First-principles data

Q: What does HSE06 give for the (001) surface of Ni3Si4 (C2/m) (4.5 Å film)?
A: The DOS within ~0.2 eV of EF is 0.393 states/eV per atom.

Task: estimate the HSEsol+SOC result for the (001) surface of tetragonal Ti4MoC4 (I4/m, no. 87) (d_slab = 6.5 Å).
Answer: DOS within ~0.2 eV of EF 0.320 states/eV per atom

Q: What does r2SCAN+SOC give for the (100) surface of tetragonal Cu3In (I4/mmm, no. 139) (d_slab = 3.8 Å) (remark: doubtful)?
A: The DOS within ~0.2 eV of EF is 0.364 states/eV per atom.

Task: estimate the HISS result for the (100) surface of tetragonal SrNi2P2 (I4/mmm, no. 139) (d_slab = 7.8 Å).
Answer: DOS within ~0.2 eV of EF 0.381 states/eV per atom

Q: What does HISS give for the (010) surface of monoclinic Ba2Pt2In (C2/c, no. 15) (d_slab = 9.3 Å)?
A: The DOS within ~0.2 eV of EF is 0.425 states/eV per atom.

Task: estimate the r2SCAN+D3(BJ) result for a two-dimensional crystal of monoclinic NbMo2SSe5 (Cm, no. 8) (layer number N = 1).
Answer: DOS within ~0.2 eV of EF 0.375 states/eV per atom

Task: estimate the optB88-vdW result for the (100) surface of orthorhombic Cu2Zn3 (Fdd2, no. 43) (d_slab = 6.5 Å) (remark: doubtful: the cells may differ in a second way, such as a distortion that only some of them made, so their differences needn't come from the stated change).
Answer: DOS within ~0.2 eV of EF 0.335 states/eV per atom

Task: estimate the r2SCAN+SOC result for the (010) surface of AgCu5 (Cmmm) (10.9 Å film) (remark: doubtful).
Answer: DOS within ~0.2 eV of EF 0.265 states/eV per atom

Q: What does PBEsol give for a slab model of the (110) surface of Y2ZnIn (≈8 Å thick, In → Ga substitution at the outermost In sites)?
A: The DOS within ~0.2 eV of EF is 0.843 states/eV per atom.

Task: estimate the r2SCAN+D3(BJ) result for tetragonal Y3Ge2 (P4/mbm, no. 127).
Answer: DOS within ~0.2 eV of EF 0.803 states/eV per atom

Q: What does HSE06 give for the (111) surface of cubic BaBi3 (Pm-3m, no. 221) (d_slab = 11.7 Å)?
A: The DOS within ~0.2 eV of EF is 0.496 states/eV per atom.

Q: What does HSE06 give for the (11-20) surface of rhombohedral BaZn2Al (R-3m, no. 166) (d_slab = 8.8 Å)?
A: The DOS within ~0.2 eV of EF is 0.528 states/eV per atom.

Task: estimate the LDA result for the (001) surface of orthorhombic TaIrSi (Pnma, no. 62) (d_slab = 3.6 Å).
Answer: DOS within ~0.2 eV of EF 1.037 states/eV per atom

Q: What does r2SCAN give for a (001) film of Sc2Ti2CBi2 (about 15 Å thick (on the ordered crystal's own axes), with Hf for the outermost Sc)?
A: The DOS within ~0.2 eV of EF is 0.632 states/eV per atom.

Task: estimate the LDA result for the (110) surface of inverse Heusler Mn2FeGa (F-43m, no. 216) (d_slab = 4.0 Å).
Answer: DOS within ~0.2 eV of EF 1.172 states/eV per atom, spin polarisation near the Fermi level -35.43 % and largest local spin magnetic moment μ_spin 3.523 μB

Q: What does r2SCAN give for the (100) surface of tetragonal YMnPdSi2 (I-4m2, no. 119) (d_slab = 6.0 Å)?
A: The DOS within ~0.2 eV of EF is 0.525 states/eV per atom, the spin polarisation near the Fermi level is 5.85 % and the largest local spin magnetic moment μ_spin is 3.877 μB.